We ran r2SCAN+D3(BJ) on a freestanding sheet of Cu2TeCl6 in #148 (2 layers) and found that its ionization energy is 6.02 eV.

We ran r2SCAN on an YCuO3(100) slab in #62 (6.2 Å film) and found that its ionization energy is 6.18 eV.

We ran r2SCAN+D3(BJ) on a HfV2O6(110) slab in #12 (12.9 Å film) and found that its ionization energy is 5.23 eV.

We ran r2SCAN on a LiLa2TaO6(11-20) slab in #148 (11.3 Å film) (remark: doubtful: the cells may differ in a second way, such as a distortion that only some of them made, so their differences needn't come from the stated change) and found that its ionization energy is 6.69 eV.

We ran EV93 on a Sr2AlBiO6(100) slab in #87 (5.6 Å film) and found that its ionization energy is 4.54 eV.

We ran HSE06 on a BaCdAsF(100) slab in #129 (13.1 Å film) and found that its ionization energy is 3.94 eV.

We ran GAM on a BaIrSbO6(11-20) slab in #149 (8.0 Å film) and found that its ionization energy is 5.41 eV.

We ran r2SCAN+D4 on a SrCaZnAs2(010) slab in #36 (8.2 Å film) and found that its ionization energy is 2.58 eV.

When Po_{Te} in a sheet of Ti2TeSe6 (1 in 5) is calculated with HISS, the ionization energy is 6.18 eV.

We ran MS0 on an Ag2SnSe3(010) slab in #43 (6.4 Å film) and found that its ionization energy is 5.28 eV.

We ran r2SCAN on the (110) surface of HgS in P42/mnm (12.7 Å film) and found that its ionization energy is 5.89 eV. In experiments on HgS (phase not stated), the ionisation energy is 5.9 eV (photoelectric threshold).

When the (010) surface of Cu2CdGeS3Se in Cm (11.7 Å film) is calculated with r2SCAN, the ionization energy is 5.63 eV.